When Ca2SiTe4 in Imma (Imma order with 46% unlike pairs) is calculated with PBEsol, the density is 4.949 g/cm³, the mean distance to the nearest neighbour is 2.914 Å, the lattice constant a is 7.397 Å, the lattice constant b is 9.178 Å and the lattice constant c is 12.23 Å.